Formula, Symmetry, Theory, Formation energy [eV per atom]
ZrNi5As, "P4/mmm, No. 123", r2SCAN, -0.3